compound	space group	functional	result
Ca3N	R-3c	r2SCAN	modulus of elasticity in shear 25 GPa; modulus of elasticity 60 GPa
(0 1 5)-oriented Ag2Au surface	No. 71	r2SCAN	surface energy γ 0.98 J/m2